Q: What does r2SCAN on r2SCAN+rVV10 geometries give for one HCl molecule in non-crystalline GeS2 (remark: not checked against measurements; a learned potential made the glass; for the intact gas, which may also react with the glass; may be too low, as a cell with no path isn't counted; in some cells the top is approximate, as no saddle converged)?
A: The barrier to permeation (highest point of the easiest path through the glass, relative to the free gas, median over 4 cells) is 0.64 eV and the barrier to diffusion (highest point of the easiest path through the glass, relative to the lowest site, median over 4 cells) is 0.81 eV.